With optB88-vdW//r2SCAN+rVV10, we obtain for the reaction Ru(EtCp)2 → C14H17Ru* + H* (by C-H scission; Ru(EtCp)2 = bis(ethylcyclopentadienyl)ruthenium) at a full inhibitor layer of C6H6 (bound by C6H6 → C6H6*; 2.5 per nm²) on clean Ru(0001) (1.57 nm² supercell) (remark: not checked against measurements; includes a rearrangement of the surface; the inhibitors move aside, over an unknown barrier) a transition-state energy relative to the separated reactants of 0.72 eV, a reaction barrier from the adsorbed state of 1.68 eV, a transition-state energy difference between the inhibited and uninhibited surfaces (inhibited − uninhibited, each at its best site) of 2.40 eV and a ΔE, separated reactants → adsorbed products of 0.02 eV.
With transition-state theory on r2SCAN+rVV10, we obtain for the reaction C4H9S* + H* → BuSH at a full inhibitor layer of butanethiol (bound by BuSH + OH* → C4H9S* + H2O; 5.2 per nm²) on OH-terminated amorphous InGaZnO4 (6.9 OH nm⁻²) (1.16 nm² supercell) (remark: this method missed its lab check on layers' densities and losses; one patch of a glass that a learned potential made; the slab has a lower form) a 250 °C desorption rate constant of the gaseous product, as log10(k/s⁻¹) of 9.7.
With r2SCAN ΔSCF on HSE06 geometries, we obtain for an In atom (bonded to 6 O at 2.06 to 2.37 Å; 7.0 Å into the amorphous In2O3 from the interface) in a stack of amorphous HfO2 on amorphous In2O3 (remark: atoms' shifts narrowly missed their lab check; one small model of the interface) a core-level shift (CLS) of In 3d from its mean binding energy at interior sites of the amorphous In2O3 of 0.04 eV.
With ωB97X-D3(BJ), we obtain for a ligand-exchange intermediate for NiCl2(g) + BH3(g) → NiHCl(g) + BH2Cl(g) (triplet state, old and new bonds both present) a d(Ni–Cl) for the bond broken by the reaction of 2.37 Å, a Mayer bond order of the Ni–Cl bond broken in the reaction of 0.43, a d(B–H) for the bond broken by the reaction of 1.28 Å, a Mayer bond order of the B–H bond broken in the reaction of 0.68, a r_Ni–H (bond formed during the reaction) of 1.77 Å and a Mayer bond order of the new Ni–H bond made by the reaction of 0.31.
Calculations on SiH3(NEt2) adsorbed on α-quartz SiO2(0001) with 9.7 geminal silanols per nm² (molecular adsorption, coverage 0.70 nm⁻²) with ωB97M-V//r2SCAN+rVV10 (remark: the same calculation in r2SCAN+rVV10 missed its lab check) yield an electronic adsorption energy ΔE_ads, exothermic negative of -0.64 eV.
With LDA on rescaled PBEsol geometries, we obtain for a kink in the A step (close-packed, with a square microfacet) on the (111) surface of Cu (Fm-3m) (unreconstructed, from the vicinal (15 13 23) surface with kinks 11.4 Å apart and terraces 8.3 Å wide) (remark: the same calculation in r2SCAN+rVV10 missed its lab check; not converged with the slab's thickness or the k-mesh) a kink formation energy E_k of 161 meV, an estimated mean kink–kink distance for noninteracting thermal kinks at T = 25 °C of 66 nm, an estimated mean kink–kink distance for noninteracting thermal kinks at T = 200 °C of 6.8 nm and an estimated mean kink–kink distance for noninteracting thermal kinks at T = 400 °C of 2.3 nm.
Calculations on the band of the O-H stretch of OH bonded to two Al (the lower in wavenumber of 2 such; one mode per cell) at the reacting site before the step O-H* + SiCl4 → O-SiCl3* + HCl on hydroxylated (0001) surface of α-Al2O3 at a bridging OH coverage of 15.3 nm⁻² (cell area 1.4 nm²) with rev-vdW-DF2 (remark: not checked against measurements) yield an IR intensity per cell with the field normal to the surface of 6.2 km/mol.
With r2SCAN-D4/SMD//B3LYP-D4, we obtain for OH⁻-induced Si–C bond scission in Si(OH)F2–CH3 (low-k OSG cluster model) in aqueous solution (explicit solvation by 3 further H2O, 1 mol dm⁻³ etchant, by an associative mechanism) (remark: this method missed its lab check) an activation free energy at 25 °C (largest rise from the reactants or any earlier minimum) of 132.5 kJ/mol and a per-bond log10 TST rate (rate in s⁻¹) for 1 M etchant at T = 25 °C of -10.4.
Calculations on a single Cu atom adsorbed on the bare (-111) surface of monoclinic HfO2 (adsorbed without reacting with the surface) with r2SCAN+rVV10 (remark: this method missed its lab check) yield an energy released on adsorbing a free atom from vacuum (positive if exothermic) of 1.67 eV.
Calculations on the H + Cr system (two neutral atoms in free space) (b = 0 trajectory on the lowest electronic state found, as a function of relative translational energy) with scalar-relativistic Hartree-Fock (remark: not checked against measurements) yield a closest-approach distance at 1000 eV of 0.1476 Å and a closest-approach distance at 3000 eV of 0.0716 Å.
Calculations on the etch step (*Si)(*SiH)SiCl2 → the surface without it + SiCl2(g) (SiCl2 leaving; once the site has reacted with 1 HCl) on slab of Si(110) whose top-layer atoms are each capped with one H (1.25 nm² surface cell) with rev-vdW-DF2//r2SCAN+rVV10 (remark: not checked against measurements) yield a reaction energy (to the adsorbed products, before desorption) of 0.74 eV.
Calculations on tetraisopropoxohafnium adsorbed on a-Si3N4 slab terminated by NH2 (4.3 nm⁻²) and NH (4.3 nm⁻²) (2.33 nm² supercell) with HSE06-D3(BJ)//r2SCAN+rVV10 (remark: not checked against measurements; one patch of a glass that a learned potential made; the slab has a lower form) yield an adsorption energy for molecular (undissociated) adsorption, negative if favourable of -2.15 eV.
With r2SCAN+rVV10 on rescaled r2SCAN geometries, we obtain for O diffusing interstitially in Al3Nb (No. 139) (remark: not checked against measurements) an activation energy for migration in the (001) plane neglecting zero-point energy of 0.56 eV and a diffusion barrier in the (001) plane with r2SCAN zero-point correction of 0.58 eV.
With rev-vdW-DF2, we obtain for the reaction CH2C(O)CC(C)O* + O* → CHC(O)CC(C)O* + OH* on Mo(321) (remark: not checked against measurements) a ΔE of reaction with adsorbates at infinite separation of 0.20 eV.
Calculations on surface-bound Al(C2H5)2Cl on aluminum-terminated RuAl(100) with RPBE//rev-vdW-DF2 (remark: the same calculation in rev-vdW-DF2 missed its lab check on binding energies) yield a harmonic ΔG_ads at 200 °C, 10 Pa of 0.71 eV, a harmonic ΔG_ads at 300 °C, 10 Pa of 1.01 eV and a harmonic ΔG_ads at 400 °C, 10 Pa of 1.31 eV.
Calculations on the etch step *NbOCl + *Cl → NbOCl2(g) (the Nb is an adatom, and takes Cl from the terrace) on Nb(110) with 3.3×10¹⁴ Cl/cm² on its terrace (1.23 nm² surface cell) with rev-vdW-DF2//r2SCAN+rVV10 (remark: not checked against measurements; the open-shell product is less sure) yield a reaction energy to the separated products of 5.33 eV, an energy of the desorbed gaseous product relative to its adsorbed state of 4.85 eV and a desorption energy of the gaseous product from its lowest adsorbed form found of 4.99 eV.
Calculations on the gas-phase reaction AsH2(NEt2) → AsH + HNEt2 with transition-state theory on PBE0-D3(BJ) (remark: not checked against measurements; the products need a change of spin) yield a log10 of the high-pressure-limit rate constant in s⁻¹ at 200 °C of -5.1, a log10 of the high-pressure-limit rate constant in s⁻¹ at 300 °C of -1.9 and a log10 of the high-pressure-limit rate constant in s⁻¹ at 400 °C of 0.4.
With RPBE//rev-vdW-DF2, we obtain for the reaction CH2CHCH2* + O* → CH2CHCH* + OH* on the Rh(111) surface an activation barrier with respect to the separately adsorbed reactants of 1.65 eV.
Calculations on the junction of (110)-oriented bcc molybdenum with (001)-oriented B20-phase CoSi (lower crystal first, 8:3 ratio of surface cells, max. strain 2.2%, 10° between close-packed directions of adjacent crystals) with r2SCAN + Landauer transport (remark: this method missed its lab check on sharp joins of pure metals; an idealized interface; sensitive to the cell, as the crystal has few channels) yield an AR of 23.6 fΩ m², an average electron reflection coefficient, incident from the bottom Mo of 97.3 %, an averaged electron reflection probability from the overlying CoSi side of 51.5 % and a ballistic Landauer conductance per unit area of 0.03156 ×10¹⁵ S/m².
With hybrid DFT (HSE06), we obtain for La-substituted wurtzite AlN (33.3% cation-site substitution) (no applied stress, one SQS realization with cell contents Al32La16N48) (remark: this method missed its lab check) a calculated electronic band gap (counting any defect levels) of 2.9 eV.
Calculations on delta-TaN (r2SCAN-relaxed structure) with HSE06 + Boltzmann transport with a constant relaxation time (remark: the same calculation in r2SCAN missed its lab check on Hall coefficients for a constant mean free path; the lattice has imaginary phonons at 295 K in one or more functionals) yield a low-field ordinary Hall constant at 295 K (positive if hole-like) of -0.558 ×10⁻¹⁰ m³/C.